Simulation summary

Q: What does HSE06 give for interstitial Mn in zinc-blende SiGe (space group F-43m) (an ordered alloy, in the lowest form on its migration path) (remark: not checked against measurements)?
A: The V_rel (q = 0) is 5.9 Å3.

Q: What does r2SCAN+rVV10 give for the reaction O-H* + O-Ta(NtBu)(NEt2)2* → (O)2Ta(NtBu)(NEt2)* + HNEt2 (later ligand exchange; following O-H* + Ta(NtBu)(NEt2)3 → O-Ta(NtBu)(NEt2)2* + HNEt2; the grafted Ta is bonded to one O and one OH of the surface) on hydroxylated hexagonal La2O3(0001) (10.0 OH nm⁻²) (1.20 nm² cell) (remark: other bonds change too)?
A: The d(H–N) at the TS (bond formed) is 1.26 Å, the d(Ta–O) at the TS (bond formed) is 2.84 Å, the TS bond length of the O–H bond that is cleaved is 1.28 Å, the TS bond length of the Ta–N bond that is cleaved is 2.28 Å and the lower bound on the size of the imaginary frequency along the reaction coordinate at the TS is 1020 cm^-1.

Task: estimate the HSE06 on r2SCAN geometries result for an O atom (bonded to 2 In and 1 Ga at 1.84 to 2.13 Å) in a-In–Ga–Zn–O with cation ratio In:Ga:Zn = 3:2:1 (defect-free, quenched sample 6) (remark: such values missed their lab check; a learned potential made the glass).
Answer: nuclear quadrupole coupling constant C_Q of ¹⁷O 6.11 MHz

Q: What does LAK + Landauer transport give for H at the Σ9 (221)[1-10] symmetric tilt grain boundary in fcc Ir (interstitial, 2.25 solute atoms per nm²) (remark: the same calculation in r2SCAN missed its lab check on pure metals' clean boundaries; may not be converged)?
A: The solute contribution to the specific grain boundary resistance is 0.027 fΩ m², the specific resistance is 0.701 fΩ m², the average electron reflection coefficient is 57.5 % and the Landauer conductance divided by cross-sectional area is 0.8195 ×10¹⁵ S/m².

Q: What does ωB97M-V//ωB97X-D3(BJ) give for the gas-phase dissociative ionization e⁻ + Ni(CO)2(NCMe) → Ni(CO)(NCMe) + CO⁺ + 2 e⁻ (NCMe: acetonitrile) (remark: not checked against measurements)?
A: The minimum energy thermochemically required for the reaction at 0 K is 15.33 eV.

Task: estimate the rev-vdW-DF2 result for SiHCl3(ads) → SiCl3(ads) + H(ads) on MoSi2(112) (tetragonal, Si termination, I precoverage 5.6 nm⁻²) (1.24 nm² cell) (remark: the barrier may be too high, as the path starts above the reactants' lowest state; the surface itself rearranges; the layer rearranges into a higher form than its reference, and a lower one may exist; the search may have missed a lower arrangement of the layer).
Answer: d_TS(Si-H), breaking bond 2.16 Å, magnitude of the imaginary vibrational wavenumber at the saddle point, slab kept rigid 979 cm^-1, q_ads(TS), net Bader charge -0.64 e and ZPE difference between transition state and initial state -0.10 eV

Q: What does optB88-vdW//rev-vdW-DF2 give for the reaction H2* + Cl* → HCl* + H* on Si-terminated IrSi(011) (axes b < a < c) precovered with 8.9 Cl per nm² (1.57 nm² cell) (remark: the same calculation in rev-vdW-DF2 missed its lab check on clean surfaces' barriers)?
A: The E_a relative to separately adsorbed reactants is 0.83 eV and the reverse activation energy relative to the separately adsorbed products is 1.07 eV.

Q: What does HSE06 ΔSCF on r2SCAN+rVV10 geometries give for a C atom (in C4H12NSi; bonded to 3 H and Si; one of 2 alike) of reacted SiMe3(NMe2) (split into C4H12NSi (on Al and O) and CH3 (on Al)) on bare, unpassivated amorphous Al2O3 (coverage 0.90 per nm²) (remark: not checked against measurements; one small patch, and a learned potential made the glass; other products may be lower)?
A: The C 1s core-level shift relative to C bonded to 3 H and one Si in gas-phase SiMe3(NMe2) is 0.59 eV.

Q: What does rev-vdW-DF2 give for the reaction MoCp2Cl2* + H* → MoCpCl2* + CpH* on Mo(110) precovered with 11.4 H per nm² (1.75 nm² cell) (remark: this method missed its lab check on clean surfaces' barriers; an adsorbed state may be short-lived; only an estimate, as no saddle converged)?
A: The E_a relative to separately adsorbed reactants is 0.96 eV.

Q: What does LAK on r2SCAN geometries give for an In atom (neighbours O at 2.10, 2.11, 2.12, 2.13, 2.21 and 2.40 Å; nearest metal Ga at 3.13 Å; 4.81 Å from the defect) at an O vacancy (charge +1; the missing O was bonded to 1 In and 2 Ga; nearest metals Ga at 1.6 Å, In at 1.8 Å, Ga at 2.6 Å, Ga at 3.3 Å and In at 3.4 Å) in amorphous In-Ga oxide (In:Ga = 1:2) (remark: a learned potential made the glass; this form is never the stable one in HSE06)?
A: The spin-up minus spin-down s-electron count in the atomic PAW sphere is 0.002 electrons, the p component of the local spin magnetization in the PAW sphere is 0.002 electrons and the n_d↑ − n_d↓ in the atom's PAW sphere is 0.001 electrons.

Task: estimate the ωB97X-D3(BJ) result for gaseous PtF2(CO)2.
Answer: permanent electric dipole moment (μ) 6.10 D

Q: What does rev-vdW-DF2 give for the band of the rock of BH2 bonded to two Ge (mixed with the bend of GeH bonded to B and two Ge; one mode per cell) at the reacting site after the step BH3(g) → BH2* + H* (at the two atoms of one dimer (bare Ge and bare Ge)) on clean Ge(001)-2×1 (2.6 nm² cell) (remark: other bonds also changed, which the equation doesn't show; the product may have lower forms)?
A: The harmonic vibrational wavenumber ν̃ is 555 cm^-1.